Computed values

r2SCAN+rVV10 run on clean (111) surface of iridium, band of the rock of CH3 bonded to N (the 2nd highest in wavenumber of 3 such; one mode per cell) at the reacting site before the step SiMe3* → SiMe2* + Me* (earlier: SiMe3(NMe2) dissociates at its bond to NMe2), supercell cross-section 1.0 nm² (remark: such values missed their lab check in r2SCAN+rVV10) finished: ω_harm = 1125 cm-1, harmonic freq. (deuterated, H → D) = 920 cm-1
HSE06 at r2SCAN's lattice run on zinc-blende GaAs in F-43m, O on As's site next to a vacancy of Ga, charge -2, C3v symmetry, local vibrational mode: the only one, 2-fold degenerate (remark: the cell may be too small) finished: harmonic frequency calculated in the 64-atom host supercell with one k-point = 403 cm-1
PBEsol run on β-Si3N4(0001) with 6.0 NH2 and 6.0 NH per nm², band of the torsion of CH3 bonded to C (one mode per cell) at the reacting site after the step N-H* + Mo(NtBu)2(NMe2)2 → N-Mo(NtBu)2(NMe2)* + HNMe2, 1.5 nm² cell (remark: such values missed their lab check in r2SCAN+rVV10; the product may have lower forms) finished: ω_harm = 271 cm-1
PBEsol run on bare β-Ga2O3(010), band of the symmetric Si-C stretch of CH3 bonded to Si (one mode per cell) at the reacting site after the step SiMe3(NMe2) → SiMe3* + NMe2*, 1.4 nm² cell (remark: such values missed their lab check in r2SCAN+rVV10; the product may have lower forms) finished: ω_harm = 614 cm-1
PBEsol at r2SCAN's lattice run on hexagonal gallium mononitride, N_{i}-P_{N}, charge +1, C1 symmetry, local vibrational mode: the 3rd highest of 6 found about its light atoms (remark: may lie within the host's longitudinal optical band) finished: harmonic vibrational wavenumber = 733 cm-1
r2SCAN run on Si2N2O (disilicon dinitride oxide) in Cmc21, point defect P_{Si}, charge -1, C1 symmetry, local vibrational mode: the only one, mostly of atoms other than the defect's P, in a phonon gap (remark: its lab check passed, but had no case like this) finished: harmonic vibrational wavenumber = 824 cm-1
r2SCAN+rVV10 run on La2O3(0001) (hexagonal, hydroxylated, 10.0 OH/nm²), band of the symmetric Si-C stretch of CH3 bonded to Si (one mode per cell) at the reacting site after the step O-H* + SiMe3(NMe2) → O-SiMe3* + HNMe2, supercell cross-section 1.2 nm² (remark: such values missed their lab check in r2SCAN+rVV10; one of several forms of this termination; the product may have lower forms) finished: ω_harm = 608 cm-1, harmonic freq. (deuterated, H → D) = 540 cm-1
r2SCAN+rVV10 run on α-cristobalite SiO2(101) with 4.9 single silanols per nm², band of the wag of CH2 bonded to C and O (the higher in wavenumber of 2 such; one mode per cell) at the reacting site after the step O-HfCl3* + glycol → O-HfCl2(OCH2CH2OH)* + HCl (earlier: HfCl4 binds at O-H and loses Cl as HCl), 1.6 nm² cell (remark: such values missed their lab check in r2SCAN+rVV10; the product may have lower forms) finished: ω_harm = 1418 cm-1, harmonic freq. (deuterated, H → D) = 1223 cm-1
r2SCAN+rVV10 run on (2×1)-reconstructed Ge(100) surface with each dimer capped by one SH and one H and all SH on the same side of the row, band of the Mo-S stretch of S bonded to Ge and Mo (one mode per cell) at the reacting site after the step S-H* + MoO2Cl2 → S-MoO2Cl* + HCl, supercell cross-section 1.3 nm² (remark: the product may have lower forms) finished: ω_harm = 450 cm-1, harmonic freq. (deuterated, H → D) = 450 cm-1
HSE06 at r2SCAN's lattice run on polar orthorhombic hafnium(IV) oxide in Pca21, Zr_{Hf}-C_{O}, charge -2, at a 4-fold site of O, C1 symmetry, local vibrational mode: the only one (remark: its lab check passed, but had no case like this) finished: harmonic vibrational wavenumber = 861 cm-1
r2SCAN run on 2H-tungsten(IV) selenide, Cl_{Se}-Cl_{Se}, 2H polytype, at the measured lattice, charge -1, C2v but nearly D3h symmetry, local vibrational mode: the only one, in a phonon gap (remark: its lab check passed, but had no case like this) finished: harmonic vibrational wavenumber = 157 cm-1, harmonic wavenumber (³⁷Cl in place of ³⁵Cl at both of the defect's Cl) = 155 cm-1
PBEsol run on Ru(0001), with a quarter layer of O in hcp hollows (2×2), band of the C-H stretch of CH3 bonded to C (the higher in wavenumber of 2 such; one mode per cell) at the reacting site after the step ZnEt2 → ZnEt* + Et*, supercell cross-section 1.0 nm² (remark: such values missed their lab check in r2SCAN+rVV10; the product may have lower forms) finished: ω_harm = 2936 cm-1
PBEsol run on Si(100)-(2×1), with one H on each dimer atom, band of the rock of CH3 bonded to C (mixed with the C-C stretch of CH3 bonded to C; rock of CH2 bonded to C and N; the higher in wavenumber of 2 such; 7 modes per cell) at the reacting site after the step Si-H* + Hf(NEt2)4 → Si-Hf(NEt2)3* + HNEt2, 1.2 nm² cell (remark: the product may have lower forms) finished: intensity-weighted harmonic frequency ΣI_iω_i/ΣI_i = 1063 cm-1
r2SCAN run on zircon-type hafnium(IV) silicate, V_{O}-B_{Si}, charge +1, Cs symmetry, local vibrational mode: the highest of 3 (remark: its lab check passed, but had no case like this) finished: harmonic vibrational wavenumber = 1240 cm-1, harmonic vibrational frequency with the defect's ¹¹B replaced by ¹⁰B = 1283 cm-1, harmonic vibrational frequency with ¹⁸O substituted for ¹⁶O at an O site 1.39 Å from the defect B atom = 1232 cm-1
HSE06 at r2SCAN's lattice run on bixbyite yttrium sesquioxide, N_{O}-Ca_{Y}, charge +3, C1 symmetry, local vibrational mode: the highest of 3 (remark: its lab check passed, but had no case like this) finished: harmonic vibrational wavenumber = 1150 cm-1
PBEsol at r2SCAN's lattice run on 4H-SiC in P63mc, interstitial C next to interstitial O, 4H polytype, charge -1, Cs symmetry, local vibrational mode: the 3rd highest of 5 found about its light atoms, shared by the defect's C and O (remark: may lie within the host's longitudinal optical band) finished: harmonic vibrational wavenumber = 1039 cm-1
r2SCAN+rVV10 run on OH-terminated amorphous InGaZnO4 (6.9 OH nm⁻²), loss peak (mostly the symmetric C-H stretch of CH3 bonded to Ga) in the infrared difference spectrum (after less before, reacting groups only, field normal to the surface, 20 cm-1 line width) of the step O-GaMe2* + H2O → O-GaMe(OH)* + CH4 (earlier: GaMe3 binds at O-H and loses Me as CH4), supercell cross-section 1.2 nm² (remark: such values missed their lab check in r2SCAN+rVV10; one small patch, and a learned potential made the glass; the product may have lower forms) finished: ω_harm = 3013 cm-1
r2SCAN run on zinc blende indium monophosphide, S_{P}-Be_{In}, charge 0, C3v symmetry, local vibrational mode: the 5th highest of 6, mostly of atoms other than the defect's Be, 2-fold degenerate, in a phonon gap (remark: its lab check passed, but had no case like this) finished: harmonic vibrational wavenumber = 228 cm-1
rev-vdW-DF2 run on Si0.5Ge0.5(100) with every dimer's Si capped by OH and its Ge by H, the OH groups on alternate sides of the row, band of the bend of OH bonded to Si (mixed with the Si-O stretch of OH bonded to Si; motion of the slab's own bonds; 2 modes per cell) at the reacting site after the step O-H* + SiMe3(NMe2) → O-SiMe3* + HNMe2, supercell cross-section 1.2 nm² (remark: one random arrangement of the alloy; the product may have lower forms) finished: intensity-weighted harmonic frequency ΣI_iω_i/ΣI_i = 867 cm-1
r2SCAN run on ZnTe in F-43m, Cl on Te's site next to interstitial H, charge 0, C2v symmetry, local vibrational mode: the highest of 4, an asymmetric Zn-H-Zn stretch (remark: rough, as the stretch pulls hard on its neighbours) finished: harmonic vibrational wavenumber = 1481 cm-1, harmonic frequency calculated in the 64-atom host supercell with one k-point = 1484 cm-1, harmonic vibrational frequency of the deuterated defect (H → D) = 1051 cm-1
r2SCAN+rVV10 run on OH-terminated α-Al2O3(0001) with 15.3 bridging OH nm⁻², band of the bend of OH bonded to two Al (mixed with the bend of CH bonded to two C; the 4th highest in wavenumber of 4 such; one mode per cell) at the reacting site after the step O-H* + Hf(MeCp)2Me(OMe) → O-Hf(MeCp)2(OMe)* + CH4, supercell cross-section 1.4 nm² (remark: such values missed their lab check in r2SCAN+rVV10; the product may have lower forms; less sure, as it couples to atoms that were held) finished: ω_harm = 618 cm-1
HSE06 at r2SCAN's lattice run on monoclinic ZrO2 in P21/c, C on O's site next to Ga on Zr's site, charge +3, at a 3-fold site of O, C1 symmetry, local vibrational mode: the highest of 3, an asymmetric O-C-O stretch (remark: its lab check passed, but had no case like this) finished: harmonic vibrational wavenumber = 1504 cm-1
PBEsol at r2SCAN's lattice run on diamond (carbon), Mg_{C}-B_{C}, charge +1, C3v symmetry, local vibrational mode: the only one, 2-fold degenerate finished: harmonic vibrational wavenumber = 1359 cm-1
r2SCAN+rVV10 run on clean Si0.75Ge0.25(001)-(2×1) surface, gain peak (mostly the Si-H stretch of SiH bonded to three Si) in the infrared difference spectrum (after less before, reacting groups only, field normal to the surface, 20 cm-1 line width) of the step PH3(g) → PH2* + H* (at the two atoms of one dimer (bare Si and bare Si)), supercell cross-section 2.4 nm² (remark: the product may have lower forms) finished: ω_harm = 2163 cm-1
PBEsol run on clean (110) surface of molybdenum, band of the C-H stretch of CH bonded to two C and two Mo (4 modes per cell) at the reacting site before the step C5H5* → C5H4* + H* (earlier: Cp is adsorbed alone), supercell cross-section 1.1 nm² (remark: such values missed their lab check in r2SCAN+rVV10) finished: intensity-weighted harmonic frequency ΣI_iω_i/ΣI_i = 3047 cm-1
PBEsol at r2SCAN's lattice run on sphalerite zinc monoselenide, H_{i}-In_{Zn}, charge 0, C3v symmetry, local vibrational mode: the 2nd highest of 2, a bend or wag of H across its bond to In, 2-fold degenerate finished: harmonic frequency calculated in the 64-atom host supercell with one k-point = 662 cm-1
HSE06 at r2SCAN's lattice run on sphalerite (zinc monosulfide), Na_{Zn}-Al_{Zn}, charge 0, Cs symmetry, local vibrational mode: the highest of 5 found about its light atoms, mainly a stretch of S-Al (remark: the defect has a further local mode, which wasn't calculated) finished: harmonic frequency calculated in the 64-atom host supercell with one k-point = 477 cm-1
HSE06 at r2SCAN's lattice run on c-diindium trioxide, Ga_{In}-C_{O}, charge +2, C1 symmetry, local vibrational mode: the 3rd highest of 3 found about its light atoms, mainly a stretch of Ga-C (remark: its lab check passed, but had no case like this) finished: harmonic vibrational wavenumber = 813 cm-1
PBEsol run on bare W(110), band of the symmetric W-N stretch of N bonded to two C and two W (mixed with the motion of the slab's own bonds; one mode per cell) at the reacting site after the step SiMe3(NMe2) → SiMe3* + NMe2*, 1.1 nm² cell (remark: such values missed their lab check in r2SCAN+rVV10; the product may have lower forms) finished: ω_harm = 307 cm-1
RPBE at r2SCAN's lattice run on wurtzite ZnO in P63mc, Si on Zn's site next to a vacancy of Zn, charge 0, C1 symmetry, local vibrational mode: the highest of 5 found about its light atoms, mainly a stretch of O-Si (remark: its lab check passed, but had no case like this; further local modes may be missing) finished: harmonic vibrational wavenumber = 924 cm-1